First-principles data

[GGA-PBE] L10 FeNi: electronic DOS in a window of about ±0.2 eV centered on the Fermi energy = 0.623 states/eV per atom, Fermi velocity averaged over the Fermi surface = 4.675 10⁵ m/s, spin polarization around the Fermi energy = -29.44 %, largest atomic spin magnetic moment = 2.565 μB [measured: Fe0.5Ni0.5 (alloy, Fm-3m): ordered moment = 2.54 μB (single crystal, for Fe, 300 K, disordered, neutron scattering)]
[DFT-LDA] tetragonal AsCuMg (P4/nmm, No. 129), (001) facet, 6.3 Å thick (remark: doubtful): electronic DOS in a window of about ±0.2 eV centered on the Fermi energy = 0.070 states/eV per atom